CoLi5Cl8 in No. 71 by PBE+U → mass density 2.27 g/cm³
YTlI4 in No. 15 by r²SCAN → mass density 4.75 g/cm³, E_compound − E_competing phases 12 meV atom⁻¹, cohesive energy Ec 3.21 eV/atom